DFT results

Calculations on WSi₂(s) formation via W(CH₃)₆(g) + 4 SiH₃Cl(g) → WSi₂(s) + 2 SiCl₂(g) + 6 H₂(g) + 6 CH₃(g) with RPBE//rev-vdW-DF2 (remark: this method missed its lab check, putting depositions too far uphill) yield an electronic energy of reaction of 8.06 eV, a Gibbs free energy of reaction at 200 °C and 1 bar partial pressure of each gas of 1.35 eV, a Gibbs free energy of reaction at 300 °C and 1 bar partial pressure of each gas of 0.13 eV and a Gibbs free energy of reaction at 400 °C and 1 bar partial pressure of each gas of -1.08 eV. Calculations on the reaction Ir(CH2CHCH2)3(g) + AlH(CH3)2(g) → IrAl(s) + 11/2 C2H4(g) with RPBE//rev-vdW-DF2 (remark: this method missed its lab check, putting depositions too far uphill) yield an electronic energy of reaction of -2.07 eV, a Gibbs free energy of reaction at 200 °C and 1 bar partial pressure of each gas of -4.56 eV, a Gibbs free energy of reaction at 300 °C and 1 bar partial pressure of each gas of -5.06 eV and a Gibbs free energy of reaction at 400 °C and 1 bar partial pressure of each gas of -5.55 eV.